First-principles data

With LAK on r2SCAN geometries, we obtain for an O atom (bonded to 2 Ga and 1 Zn at 1.84 to 1.95 Å) in a-InGaZnO₄ (low density, 4.75 g/cc) (defect-free quenched configuration #5) (remark: such values missed their lab check; a learned potential made the glass) an oxygen-17 quadrupolar coupling C_Q of 4.76 MHz.